formula & case & theory & remark & ¹⁷O quadrupolar coupling constant C_Q [MHz] & asymmetry parameter η of the electric field gradient tensor \\
\hline
amorphous InGaZnO$_{4}$ & O atom (bonded to 3 Ga; 3.29 Å from the defect) at an O vacancy (charge 0; the missing O was bonded to 1 In, 2 Ga and 1 Zn; nearest metals Ga at 1.5 Å, Ga at 1.7 Å, Zn at 2.2 Å, In at 2.4 Å and Ga at 3.5 Å) & r2SCAN meta-GGA & such values missed their lab check; a learned potential made the glass & 5.48 & 0.39 \\